Calculated properties

With r2SCAN, we obtain for a Mg_Zr center in baddeleyite (O₂Zr) (total spin moment of 1 μB in the -1 charge state and 0 μB in the -2 charge state) (remark: one charge is never the lowest (negative U)) a generalized coordinate change ΔQ, charge states -1/-2 of 2.12 amu^½ Å and a max. atomic displacement, -1/-2 of 0.15 angstrom. With PBEsol ΔSCF on r2SCAN+rVV10 geometries, we obtain for a surface Hf atom (bonded to 6 O, and to O of the adsorbate; 1.1 Å below the adsorbate-free surface's top heavy atom) beside intact adsorbed N2O on clean m-HfO₂(001) (adsorption density 0.95 nm⁻²) (remark: its lab check passed, but had no case like this; the surface is metastable, as it has a lower form; its calibration, in a metal, may not carry over; less sure for a transition metal in a compound) a Hf 4f7/2 core ionization energy (relative to the vacuum level of the surface with no adsorbate, calibrated using one experimental peak) of 21.93 eV.